DFT results

We ran HISS on Ru at an interstitial site (Ru_{i}) in m-HfO2 (net spin 2 μB at charge +4 and 1 μB at charge +3) (remark: an unsure charge correction; such values missed their lab check) and found that its relaxation energy (charge +4, from the geometry of charge +3) is 0.99 eV, its Huang Rhys factor (charge +4, from the geometry of charge +3) is 23, its effective phonon energy (charge +4, along the +4/+3 configuration coordinate) is 36 meV, its relaxation energy (charge +3, from the geometry of charge +4) is 1.04 eV, its Huang Rhys factor (charge +3, from the geometry of charge +4) is 25 and its effective phonon energy (charge +3, along the +4/+3 configuration coordinate) is 36 meV.
We ran HISS on As on Ga's site in wurtzite GaN (P63mc) (net spin 0 μB at charge +2 and 1 μB at charge +1) (remark: one charge is never the lowest (negative U); such values missed their lab check) and found that its relaxation energy (charge +2, from the geometry of charge +1) is 1.93 eV, its Huang Rhys factor (charge +2, from the geometry of charge +1) is 28, its effective phonon energy (charge +2, along the +2/+1 configuration coordinate) is 67 meV, its effective phonon energy (charge +1, along the +2/+1 configuration coordinate) is 41 meV and its emission width at 0 K (hole capture at charge +1) is 0.69 eV.
When N substituting for O (N_{O}) in InGaZnO4 (P2/m) (with its cations ordered, on the O site with 2 Ga + 2 Zn neighbours at a mean 1.99 Å, net spin 2 μB at charge +3 and 1 μB at charge +2) is calculated with HSE06 (remark: one charge is never the lowest (negative U); the spin is unsure; an unsure charge correction; such values missed their lab check), the relaxation energy (charge +3, from the geometry of charge +2) is 1.34 eV, the Huang Rhys factor (charge +3, from the geometry of charge +2) is 56, the effective phonon energy (charge +3, along the +3/+2 configuration coordinate) is 20 meV, the relaxation energy (charge +2, from the geometry of charge +3) is 1.60 eV, the Huang Rhys factor (charge +2, from the geometry of charge +3) is 61 and the effective phonon energy (charge +2, along the +3/+2 configuration coordinate) is 23 meV.
When Au on Si's site next to interstitial H in diamond cubic Si (Fd-3m) (net spin 1 μB at charge -1 and 0 μB at charge -2) is calculated with HSE06 (remark: such values missed their lab check), the relaxation energy (charge -1, from the geometry of charge -2) is 0.14 eV, the Huang Rhys factor (charge -1, from the geometry of charge -2) is 9.3, the effective phonon energy (charge -1, along the -1/-2 configuration coordinate) is 15 meV, the relaxation energy (charge -2, from the geometry of charge -1) is 0.14 eV, the Huang Rhys factor (charge -2, from the geometry of charge -1) is 9.2 and the effective phonon energy (charge -2, along the -1/-2 configuration coordinate) is 16 meV.